{"formula": "β-gallia", "case": "cerium incorporated on the gallium sublattice, octahedral Ga site, charge +1, no free-carrier scattering, 1e20 defects/cm³, 300 K, relaxation-time approximation", "xc": "r2SCAN + T-matrix and Boltzmann transport", "remark": "this method missed its lab check on dopants that give free carriers; the defect's scattering is probably a little low", "phonon frequency (below which 50% of the heat is carried) [THz]": 2.2, "phonon mean free path (below which 50% of the heat is carried) [nm]": 41}